{"formula": "La₂AlWN₅", "sg": "P2₁/m", "xc": "r2SCAN", "heat of formation [eV/atom]": -1.28}
{"formula": "K₄CaCr₃F₁₂", "sg": "R3̄", "xc": "r2SCAN+rVV10", "heat of formation [eV/atom]": -3.11}
{"formula": "Cs₃Al₃Si₂₀", "sg": "Pm3̄n", "case": "no spin", "xc": "LAK", "heat of formation [eV/atom]": -0.04}
{"formula": "Ba₃FeWN₅", "sg": "Pnma", "xc": "r2SCAN", "heat of formation [eV/atom]": -0.97}